Computed values

Within the study of doping limits (r²SCAN, against HSE06's band edges), gallium telluride (Ga2Te3) (space group Cc) is found to have an n-type doping limit below the CBM of 0.166 eV and a p-type doping limit above the VBM of -0.18 eV.

Within the study of doping limits (r²SCAN, against HSE06's band edges), Ba3Si4P6 (space group P2_1/m) is found to have an n-type doping limit below the CBM of -0.32 eV and a p-type doping limit above the VBM of -0.15 eV.

wurtzite ZnO (space group P6_3mc) was studied in the study of doping limits (r²SCAN, against HSE06's band edges), where its n-type doping limit below the CBM equals -1.867 eV and its p-type doping limit above the VBM equals 0.03 eV.

Within the study of doping limits (r²SCAN+rVV10, against HSE06's band edges), CaPr2Te4 (space group I-42d) is found to have an n-type doping limit below the CBM of -0.12 eV and a p-type doping limit above the VBM of 0.96 eV.